Simulation summary

Calculations on the reaction InCl3(N2H4)* + N2H4(g) → InCl3(N2H4)2* at a top In atom (originally bonded to 5 O) on pristine bixbyite In₂O₃(111) surface (simulation cell with a 1.78 nm² cross-section parallel to the surface) with r2SCAN+rVV10 (remark: not checked against measurements; a state may be metastable) yield a ligand-uptake reaction energy of -1.41 eV.

Calculations on GaAs (F-43m) with Al on 6.25% of the Ga sites (1.4×10²¹ cm⁻³) (periodic array of neutral dopants, at the undoped r2SCAN lattice, no spin-orbit coupling) with r2SCAN (remark: the same calculation in HSE06 missed its lab check) yield a calculated energy gap change due to doping, between the band edges of host character of 0.098 eV.

Calculations on WAs₂ in No. 12 (r²SCAN geometry, b < c < a setting) with PBEsol yield a mean Fermi velocity v_F of 4.43 ×10⁵ m/s.

With r2SCAN on HSE06 geometries, we obtain for a Ge–vacancy defect pair (Ge_Si–Vac_N) in beta-Si₃N₄ (charge 0, spin 1/2, on the N site with 3 Si at a mean 1.73 Å, about Cs symmetry, nucleus: N with 3 Si at 1.73 to 1.75 Å, 3.69 Å from the atom with the most spin, mean of 2 alike) (remark: in a test radical the isotropic part was over 25% off the all-electron value) a ¹⁴N isotropic hyperfine coupling constant of 8.87 MHz and a nitrogen-14 anisotropic hyperfine parameter (A∥ − a)/2 of 0.87 MHz.

With DD-PBE0 on HSE06 geometries, we obtain for a H interstitial defect in alpha-quartz SiO₂ (charge 0, spin 1/2, about C2 symmetry, nucleus: Si with 4 O at 1.61 Å, 2.81 Å from the atom with the most spin, mean of 2 alike) (remark: this charge is never the stable one) a spin density integrated over the atom's Voronoi cell of -0.001 electrons.

With r2SCAN-D4/SMD//B3LYP-D4, we obtain for the aqueous cleavage of the Hf-N bond of Hf(NH2)3-NHHf(NH2)3 (a cluster model of a nitrogen-rich nitride of Hf) by water (hydrolysis in pure water, 3 additional explicit water molecules) (remark: this method missed its lab check; the metal has fewer neighbors than in many solids, so may react far more easily than its film; the metal may hold too few waters; ωB97M-V's barriers on metals are below measured ones; forms with a further bridge, which can be much lower, were left out) an effective activation Gibbs energy at 25 °C (maximum rise above the lowest preceding minimum, reactants included) of 44.2 kJ/mol and a decadic logarithm of the Eyring–Polanyi rate per bond in s⁻¹ at 25 °C in neat water of 5.1.

With PBE0-D3(BJ)//ωB97X-D3(BJ), we obtain for the gas-phase dissociation PtMe(cod) → PtMe + cod (cod: 1,5-cyclooctadiene) (remark: not checked against measurements) a BDE at 0 K of 2.26 eV.

Calculations on RuO4 adsorbed on a full inhibitor layer of benzotriazole (bound by benzotriazole → C6H5N3*; 1.9 per nm²), less one molecule per cell, on bare Ru(0001) surface (in-plane cell area 1.57 nm², pressure of the gas 10 Pa) with transition-state theory on r2SCAN+rVV10 (remark: not checked against measurements; with estimated vibrations) yield a common logarithm of the fraction of sites occupied by the intact molecule at equilibrium at 250 °C, disregarding reactions of 0.0.